Computed values

formula & symmetry & functional & intraband plasma frequency [eV] & root-mean-square Fermi velocity [×10⁵ m/s] & λ × ρ$_0$ [×10⁻¹⁶ Ω m²] & smallest intraband plasma frequency [eV] & max. plasma freq. [eV] & figure of merit ρλ along the optimal transport axis [×10⁻¹⁶ Ω m²] \\
\hline
Y$_2$Ru & I4/mmm & r2SCAN+rVV10 & 3.67 & 5.73 & 21.6 & 3.10 & 4.59 & 14.9 \\
Ni$_3$Pt$_4$Zn & I4/mmm & DFT-r2SCAN & 5.18 & 4.32 & 9.80 & 4.64 & 5.43 & 8.83 \\